Calculated properties

We ran r²SCAN+SOC on Sc2BiS (R-3m) and found that its calculated band gap E_g is 0.00 eV.
When a neutral Rh interstitial in Lu4Rh7Ge6 (Im-3m) (34-atom cell, from the pure elements) is calculated with DFT-HSE06 (remark: doubtful: it includes the strain energy of another functional's geometry), the defect formation enthalpy ΔH_f is 2.42 eV.
When the (110) surface of RbUAuSe3 (Cmcm) (7.9 Å film) is calculated with DFT-PBEsol, the work function Φ is 4.00 eV.
When As substituting for Te in SbTeBr (P3m1, trigonal) (substituted fraction x = 1/9) is calculated with r²SCAN+D3(BJ), the a-axis lattice constant is 4.139 Å, the cell parameter along the c axis is 6.630 Å, the average nearest-neighbor distance at the 3-coordinate dopant site is 2.713 Å and the relative change in mean atomic volume is -2.816 %.
When Sr2P(11-20) surface (R-3m, rhombohedral) (11.1-Å-thick slab) is calculated with DFT-r2SCAN, the surface energy σ is 0.62 J m⁻².
As measured, bulk NbIr (phase not stated) has a band gap of 0 eV (a metal, no gap). We ran TM on NbIr(100) surface (Pmma, orthorhombic) (6.8-Å-thick slab) and found that its calculated band gap E_g is 0.00 eV.
When the (10-10) surface of YIrBi (P-62m) (19.7 Å film) is calculated with DFT-r2SCAN, the ⟨d_NN⟩ is 2.850 Å, the film thickness measured between the outermost atomic centers is 18.02 Å and the shortest nearest-neighbor distance is 2.709 Å.
We ran PBEsol+DMFT on Pd substituting for Li (site 1 of 3) in β-Li3TaO4 (C2/c) (1 in 12) and found that its maximum long-time d-shell magnetic moment in the paramagnetic phase is 0.831 μB and its largest unscreened (instantaneous) d-shell local moment is 0.993 μB.
When In substituting for Au (8-fold site) in MgAu6 (P4/mmm) (1 in 24) is calculated with LDA (VWN), the electronic DOS in a window of about ±0.4 eV centered on the Fermi energy is 0.296 states/eV per atom.
When Pd substituting for Ru (site 3 of 4) in Ti2NbRu3 (P4/mmm) (16.7% Pd) is calculated with DFT-PBEsol, the electronic DOS in a window of about ±0.4 eV centered on the Fermi energy is 0.864 states/eV per atom.
We ran r²SCAN+D3(BJ)-ATM+SOC on Te substituting for Sb (next to 4 Ga) in Ga5AlAs4Sb2 (P3m1, trigonal) (substituted fraction x = 1/8) (remark: doubtful: it includes the strain energy of another functional's geometry) and found that its substitutional energy is 0.27 eV.
We ran DFT-r2SCAN on the (110) surface of InNiGe (F-43m) (6.3 Å film) and found that its ⟨d_NN⟩ is 2.520 Å, its film thickness measured between the outermost atomic centers is 4.521 Å and its shortest nearest-neighbor distance is 2.463 Å.
When TaAs2(010) surface (C2/m, monoclinic) (8.4-Å-thick slab) is calculated with DFT-HSE06, the calculated band gap E_g is 0.00 eV.
We ran DFT-HSE06 on Hg substituting for Ag (8-fold site) in Ag2CuAsO4 (P1, triclinic) (substituted fraction x = 1/10) and found that its calculated gap between the highest occupied and lowest unoccupied levels is 1.073 eV, its total magnetic moment per cell is 1 μB and its largest on-site spin moment is 0.630 μB.
We ran DFT-HSE06 on NiAl5(10-10) surface (P-3m1, trigonal) (4.9-Å-thick slab) and found that its work function Φ is 4.17 eV.
We ran mBEEF on a (001)-oriented slab of AuAgIn (around 9 Å in thickness) and found that its electronic DOS in a window of about ±0.2 eV centered on the Fermi energy is 0.284 states/eV per atom.
We ran DFT-PBEsol on MnPd14Ag (P4/mmm) and found that its electronic DOS in a window of about ±0.4 eV centered on the Fermi energy is 1.395 states/eV per atom, its spin polarization near the Fermi level is 5.82 % and its largest on-site spin moment is 3.956 μB.
We ran DFT-r2SCAN on In3Al5P8 (R3m, rhombohedral) and found that its a-axis lattice constant is 3.983 Å and its cell parameter along the c axis is 78.25 Å.
When fluorite-type PtSn2(110) surface (Fm-3m, cubic) (11.4-Å-thick slab) is calculated with DFT-PBEsol, the surface energy σ is 0.75 J m⁻².
We ran DFT-r2SCAN on a neutral vacancy on the Se sublattice (next to 2 Cr and 1 Nb) in a sheet of NbCr2Se6 (27-atom supercell) (remark: doubtful: the result may have an error that comes from the set-up or the analysis) and found that its work function Φ is 5.28 eV.
When Al4Se5S (Cm, monoclinic) is calculated with DFT-HSE06, the m_h* (harmonic average over directions) is 1.020 m0 and the mixing enthalpy with respect to Imm2 Al2S3 and Imm2 Al2Se3 is 1.270 meV/atom.
When V6AlSn (Pm-3, cubic) is calculated with DFT-r2SCAN (remark: doubtful: the average over energy may be far from the value at the Fermi level itself, and can even change the other way), the electronic DOS in a window of about ±0.4 eV centered on the Fermi energy is 1.362 states/eV per atom.
When FeTi2O5(001) surface (Cmcm, orthorhombic) (10.0-Å-thick slab) is calculated with DFT-PBEsol, the largest on-site spin moment is 3.311 μB.
We ran DFT-PBEsol on Na2ZrTeO6 (R-3, rhombohedral) and found that its electron band mass is 0.52 m0.